Formula, Space group, Theory, Result
orthorhombic GaLiS2, -, "r2SCAN, of the electrons alone, at long wavelengths", birefringence magnitude 0.041; optical refractive index 2.131
Sc6As5S, "C2/m, No. 12", r2SCAN with the coupling to phonons, r2SCAN Sommerfeld coefficient 5.87 mJ/(mol K²)